First-principles data

crystal  space group  method  magnetic moment [μB per atom]
AgRuF₇  C2/c  r2SCAN+rVV10  0.00
VF3  P6/mmm  r²SCAN  0.50